Simulation summary

## NaAuClBr (space group R3m)
r²SCAN results
remark: doubtful: the gap is so narrow that the bands may be inverted
electron effective mass: 0.08 m_0

## ZrGeSiO6 (space group P2), at 5 GPa
GGA-PBE results
electron effective mass: 0.70 m_0

## Cd4Se3Te (space group Cm)
SCAN results
electron effective mass: 0.08 m_0

## Al2BN3 (space group P6_3mc), at 4 GPa
r²SCAN results
electron effective mass: 0.49 m_0

## HfZr2TiO8 (space group Cm)
r²SCAN results
electron effective mass: 1.06 m_0

## LiTlSn2As4 (space group I-4), at 3 GPa
GLLB-SC results
electron effective mass: 0.04 m_0

## LiAgCO3 (space group Cc)
PBE+D3(BJ) results
electron effective mass: 0.67 m_0

## MoSSe (space group Cm)
GFN1-xTB (tight binding) results
remark: doubtful: it relaxed to a cell whose proportions differ from the given one's by over 8%
electron effective mass: 0.87 m_0

## Ba3Ti2SnO9 (space group Cmmm), at 5 GPa
PBEsol+U results
remark: doubtful
electron effective mass: 1.37 m_0

## WMo3Te8 (space group Pmm2), +1.6% biaxial strain in the (010) plane, other dimensions held
LDA results
remark: doubtful
electron effective mass: 0.56 m_0

## wurtzite MgTe, (10-10) in-plane biaxial strain of +3%
GGA-PBE results
electron effective mass: 0.17 m_0

## CrNbO4 (space group Cmcm)
SCAN results
remark: not the ground state
electron effective mass: 0.83 m_0

## LuAl2BO6 (space group R32)
GGA-PBE results
electron effective mass: 0.44 m_0

## Ti5SiN8 (space group F-43m)
r²SCAN results
electron effective mass: 0.31 m_0

## Bi5SbSe4Te5 (space group Cm)
r²SCAN+D4 results
electron effective mass: 0.19 m_0

## SnGeSi2O8 (space group P3), at 4 GPa
GGA-PBE results
electron effective mass: 0.52 m_0